Simulation summary

crystal; system; theory; remark; electric quadrupole coupling constant C_Q of the O-17 nucleus [MHz]
low-density amorphous InGaZnO4 (5.24 g/cm³); "O atom (bonded to 3 In and 1 Ga; 3.23 Å from the defect) at an O vacancy holding one H (charge -1; as H on metal; the missing O was bonded to 2 Ga and 1 Zn; nearest metals Zn at 1.5 Å, Ga at 1.7 Å, Ga at 2.1 Å, In at 3.3 Å and In at 3.8 Å)"; HSE06 on r²SCAN geometries; "such values missed their lab check; a learned potential made the glass; metals trap two of the electrons, and in HSE06 such forms are almost never as stable as charge +1"; 2.21